DFT results

reaction CH3OH* + O* → CH3O* + OH* on the Ru(10-15) surface
functional: RPBE//rev-vdW-DF2
remark: not checked against measurements
reaction energy relative to isolated adsorbed species, without coadsorbate interactions: -0.42 eV